With r2SCAN with spin–orbit coupling, we obtain for HgCd<sub>2</sub>O<sub>3</sub> (No. 44) (remark: The undoped crystal's own electrons and holes change the coefficient by 10 μV/K or more up to 10²⁰ per cm³ at 300 K, up to 10²⁰ at 600 K and up to 10²¹ at 900 K, and the second set's often at heavier doping and lower temperature too. Those values, of which some even have their sign reversed, hang on the gap, and on giving electrons and holes the same relaxation time. r2SCAN usually makes a gap too narrow. HSE06 gives these bands a gap of 0.29 eV) an undoped Seebeck coefficient at room temperature of -92 μV K⁻¹, an undoped Seebeck coefficient at 600 K of -64 μV K⁻¹ and an undoped Seebeck coefficient at 900 K of -53 μV K⁻¹. Calculations on La2CuP2O (C2/m) (at 600 K) with r²SCAN yield a phonon frequency at which cumulative κ<sub>lat</sub> reaches 50% of the total of 53 cm^-1 and a phonon frequency at which cumulative κ<sub>lat</sub> reaches 90% of the total of 136 cm^-1. With r²SCAN, we obtain for CaPd(BO<sub>3</sub>)<sub>2</sub> (No. 148) an E_above_hull of 20 meV/atom, an atomisation energy per atom of 5.74 eV per atom and a ρ<sub>calc</sub> of 4.16 g/cc. Calculations on ZrSe2S (P21/m) (at 300 K) with r2SCAN+rVV10 yield a median heat-carrier speed in the least thermally conductive direction of 1.6 km s⁻¹ and a median lifetime of the phonons responsible for heat conduction along the hardest heat-flow direction of 97 ps. Calculations on C<sub>18</sub>H<sub>16</sub>MnN<sub>5</sub>O<sub>4</sub> (No. 2) with r2SCAN+rVV10 and HSE06 yield a high-frequency dielectric constant ε<sub>∞</sub> of 3.11, an ε<sub>ionic</sub> of 1.86, an optical refractive index of 1.76, an optical anisotropy Δn of 0.317, a sub-gap reflectivity R of 0.076 and an electronic polarizability of 40.4 Å³ per formula unit. Calculations on Ba<sub>3</sub>SrSb<sub>2</sub>O<sub>9</sub> (No. 2) with r²SCAN (remark: without LO-TO splitting) yield a top zone-centre optical mode of 747 cm^-1. With r2SCAN+rVV10, we obtain for La<sub>3</sub>MgAlSe<sub>7</sub> (No. 173) a square root of the c-axis mean-square displacement (MSD) of La at 298 K of 0.107 Å, a La RMS displacement ⊥ c at 298 K of 0.095 Å, a square root of the c-axis mean-square displacement (MSD) of Mg at 298 K of 0.098 Å, a Mg RMS displacement ⊥ c at 298 K of 0.102 Å, a square root of the c-axis mean-square displacement (MSD) of Al at 298 K of 0.087 Å and an Al RMS displacement ⊥ c at 298 K of 0.103 Å. With r²SCAN, we obtain for LaAgO<sub>2</sub> (No. 194) an Ag–O nearest-neighbor distance of 2.04 Å and a La–O nearest-neighbor distance of 2.44 Å. With HSE, we obtain for HoAl3 (Pm-3m) an intrinsic carrier concentration n<sub>i</sub> at room temperature of 5.6e+21 per cm³, an intrinsic carrier concentration n<sub>i</sub> at T = 600 K of 5.6e+21 per cm³ and an intrinsic carrier concentration n<sub>i</sub> at T = 900 K of 5.6e+21 per cm³. Calculations on BaMn<sub>3</sub>(PO<sub>4</sub>)<sub>3</sub> (No. 74) (T = 600 K) with r2SCAN+U yield a 100 × F<sub>cubic</sub>/F<sub>harmonic</sub> at classical thermal displacements of 20, a four-phonon percentage of the total scattering rate of heat-carrying phonons of 12 and a coherences' conductivity κ<sub>C</sub> as a percentage of total lattice thermal conductivity of 30. Calculations on BaV<sub>3</sub>O<sub>8</sub> (No. 2) (T = 300 K) with r2SCAN+U yield a 100 × F<sub>cubic</sub>/F<sub>harmonic</sub> at classical thermal displacements of 15, a four-phonon percentage of the total scattering rate of heat-carrying phonons of 6 and a coherences' conductivity κ<sub>C</sub> as a percentage of total lattice thermal conductivity of 14. With r2SCAN with spin–orbit coupling, we obtain for CB electrons in BiInSe<sub>2</sub> (No. 160) (remark: The undoped crystal's own electrons and holes change the coefficient by 10 μV/K or more up to 10¹⁸ per cm³ at 300 K, up to 10¹⁹ at 600 K and up to 10²⁰ at 900 K, and the second set's often at heavier doping and lower temperature too. Those values, of which some even have their sign reversed, hang on the gap, and on giving electrons and holes the same relaxation time. r2SCAN usually makes a gap too narrow. HSE06 gives these bands a gap of 0.20 eV) a Seebeck coefficient at room temperature and a carrier concentration of 1e+18 cm⁻³ of -322 μV K⁻¹, a Seebeck coefficient at room temperature and a carrier concentration of 1e+19 cm⁻³ of -153 μV K⁻¹, a Seebeck coefficient at room temperature and a carrier concentration of 1e+20 cm⁻³ of -87 μV K⁻¹ and a Seebeck coefficient at room temperature and a carrier concentration of 1e+21 cm⁻³ of -37 μV K⁻¹. Calculations on Sr<sub>2</sub>HoRuO<sub>6</sub> (No. 14) with r²SCAN (remark: without LO-TO splitting) yield a top zone-centre optical mode of 767 cm^-1. Calculations on SrAl<sub>2</sub>Te<sub>2</sub>Se<sub>2</sub> (No. 66) (T = 600 K) with r2SCAN+rVV10 yield a lattice thermal conductivity along the a axis of 0.98 W/(m K), a LTC along the b-axis of 0.44 W/(m K) and a lattice thermal conductivity along the c axis of 0.44 W/(m K). With HSE06 with spin–orbit coupling, we obtain for hole carriers in InB<sub>3</sub>O<sub>6</sub> (No. 5) a Seebeck coefficient at 900 K and a carrier concentration of 1e+18 cm⁻³ of 795 μV K⁻¹, a Seebeck coefficient at 900 K and a carrier concentration of 1e+19 cm⁻³ of 597 μV K⁻¹, a Seebeck coefficient at 900 K and a carrier concentration of 1e+20 cm⁻³ of 399 μV K⁻¹ and a Seebeck coefficient at 900 K and a carrier concentration of 1e+21 cm⁻³ of 210 μV K⁻¹. With r²SCAN, we obtain for Ga2Se2S (Cc) (at 300 K) a lattice thermal conductivity along the a axis of 6.1 W/(m K), a LTC along the b-axis of 5.2 W/(m K) and a lattice thermal conductivity along the c axis of 8.2 W/(m K). With r2SCAN+rVV10, we obtain for α-PtO2 (P-3m1) (at 600 K) a median v<sub>g</sub> (heat carriers, highest-κ direction) of 3.5 km s⁻¹ and a median τ<sub>ph</sub> (heat carriers, highest-κ direction) of 27 ps. With r2SCAN with spin–orbit coupling, we obtain for CB electrons in Cs<sub>2</sub>Mg(H<sub>2</sub>P<sub>2</sub>O<sub>7</sub>)<sub>2</sub>·2H<sub>2</sub>O (No. 2) a Seebeck coefficient at 600 K and a carrier concentration of 1e+18 cm⁻³ of -495 μV K⁻¹, a Seebeck coefficient at 600 K and a carrier concentration of 1e+19 cm⁻³ of -299 μV K⁻¹ and a Seebeck coefficient at 600 K and a carrier concentration of 1e+20 cm⁻³ of -125 μV K⁻¹. Calculations on MnThSe<sub>3</sub> (No. 63) (T = 300 K) with r²SCAN yield a phononic part of the thermal conductivity of 1.1 W/(m K), a phonon thermal conductivity of the isotopically pure crystal of 1.1 W/(m K), a lattice thermal conductivity including grain-boundary scattering (100 nm grains) of 0.93 W/(m K), a thermal diffusivity α (lattice only) of 0.68 mm²/s, a ρc_v of 1.66 MJ/(m³ K) and a specific-heat-weighted anharmonic phonon linewidth in percent of frequency of 6.6. Calculations on ZnV<sub>2</sub>O<sub>6</sub> (zinc metavanadate) (No. 2) (T = 600 K) with r²SCAN yield a frequency below which phonons contribute 50% of κ<sub>L</sub> in 100 nm grains of 72 cm^-1 and a frequency below which phonons contribute 90% of κ<sub>L</sub> in 100 nm grains of 617 cm^-1. With r²SCAN, we obtain for Cu<sub>7</sub>Ag (No. 47) a superconducting T<sub>c</sub> for a Coulomb pseudopotential of 0.10 of 0.00 K and a superconducting T<sub>c</sub> for a Coulomb pseudopotential of 0.16 of 0.00 K. With r²SCAN, we obtain for Zn<sub>3</sub>WN<sub>4</sub> (No. 121) a Kurtz–Perry effective second-harmonic generation coefficient d<sub>KP</sub> of 18.9 pm/V, a maximum SHG coefficient d for parallel pump and harmonic polarizations of 25.8 pm/V and a Miller's delta of 0.116 pm/V. With r²SCAN, we obtain for SrSi(BO<sub>3</sub>)<sub>2</sub> (No. 148) (T = 300 K) a frequency below which phonons contribute 50% of κ<sub>L</sub> in 100 nm grains of 148 cm^-1 and a frequency below which phonons contribute 90% of κ<sub>L</sub> in 100 nm grains of 421 cm^-1. Calculations on SeS2 (P1) with r2SCAN with spin–orbit coupling yield an intrinsic carrier concentration n<sub>i</sub> at T = 900 K of 4.7e+15 per cm³. With r2SCAN with spin–orbit coupling, we obtain for electrons in RuSi4P4 (P1) a peak relaxation-time-normalized power factor at room temperature of 14 ×10¹⁰ W/(m K² s), a peak relaxation-time-normalized power factor at 600 K of 40 ×10¹⁰ W/(m K² s) and a peak relaxation-time-normalized power factor at 900 K of 66 ×10¹⁰ W/(m K² s). Calculations on Ca<sub>2</sub>BeSi<sub>2</sub>O<sub>7</sub> (No. 113) with r²SCAN yield a maximum thickness-shear electromechanical coupling coefficient k² of 6.0 %, a maximum e<sub>31</sub>,f of a clamped film of 0.59 C m⁻² and a maximum thin-film energy harvesting figure of merit of 4.6 GPa. Calculations on Sr<sub>3</sub>CaO<sub>4</sub> (No. 65) with r²SCAN yield a pressure dependence ∂ν<sub>i</sub>/∂P of the highest-frequency vibration of 5.4 cm-1/GPa, a mode gamma of the highest-energy phonon of 1.15, a min. Grüneisen γ (modes ≥ 50 cm-1) of 0.6 and a K of 98 GPa. With r²SCAN, we obtain for Cu<sub>2</sub>ZnGeSe<sub>2</sub>S<sub>2</sub> (No. 42) a maximum thickness-shear electromechanical coupling coefficient k² of 0.1 %, a maximum e<sub>31</sub>,f of a clamped film of 0.02 C m⁻² and a maximum thin-film energy harvesting figure of merit of 0 GPa. With r2SCAN with spin–orbit coupling, we obtain for hole carriers in LaAg<sub>2</sub>BiO<sub>2</sub>Se<sub>2</sub> (No. 99) (remark: The undoped crystal's own electrons and holes change the coefficient by 10 μV/K or more up to 10¹⁸ per cm³ at 600 K and up to 10²⁰ at 900 K, and the second set's often at heavier doping and lower temperature too. Those values, of which some even have their sign reversed, hang on the gap, and on giving electrons and holes the same relaxation time. r2SCAN usually makes a gap too narrow. HSE06 gives these bands a gap of 0.92 eV) a peak relaxation-time-normalized power factor at room temperature of 25 ×10¹⁰ W/(m K² s), a peak relaxation-time-normalized power factor at 600 K of 41 ×10¹⁰ W/(m K² s) and a peak relaxation-time-normalized power factor at 900 K of 49 ×10¹⁰ W/(m K² s). With r2SCAN with spin–orbit coupling, we obtain for Ca<sub>3</sub>CrN<sub>4</sub> (No. 62) an intrinsic conductivity normalised by the relaxation time τ at 900 K of 0.00014 ×10¹⁸ per Ω m s. Calculations on Ba<sub>3</sub>Se<sub>2</sub>S (No. 164) (T = 600 K) with r2SCAN+rVV10 yield a lattice thermal conductivity along the a axis of 2.5 W/(m K), a LTC along the b-axis of 2.5 W/(m K) and a lattice thermal conductivity along the c axis of 2.6 W/(m K). With HSE06 with spin–orbit coupling, we obtain for hole carriers in K<sub>2</sub>Pt(IO<sub>3</sub>)<sub>6</sub> (No. 148) (remark: The holes are so heavy that they may hop rather than move in bands, which the calculation assumes) a Seebeck coefficient at 900 K and a carrier concentration of 1e+18 cm⁻³ of 758 μV K⁻¹, a Seebeck coefficient at 900 K and a carrier concentration of 1e+19 cm⁻³ of 559 μV K⁻¹, a Seebeck coefficient at 900 K and a carrier concentration of 1e+20 cm⁻³ of 360 μV K⁻¹ and a Seebeck coefficient at 900 K and a carrier concentration of 1e+21 cm⁻³ of 154 μV K⁻¹.